DFT results

Compound & Space group & Case & Theory & Result \\
\hline
Si-I & - & (Au$_\text{Si}$ + N$_\text{Si}$) complex, spin-1/2 center with charge +1 and roughly C1 symmetry & HSE & net spin on all the Au atoms 0.19 electrons; net spin on all the N atoms 0.01 electrons; net spin on all the Si atoms 0.81 electrons \\
monoclinic HfO2 & P21/c & Au on Hf's site, charge +2, spin 1/2, about C1 symmetry & DD-PBE0 on HSE06 geometries & net spin on all the Au atoms 0.00 electrons; net spin on all the Hf atoms -0.03 electrons; net spin on all the O atoms 1.03 electrons \\